Nb₂MgO₄ (Pnnm, #58) by r2SCAN+U -> energy of formation -2.84 eV/atom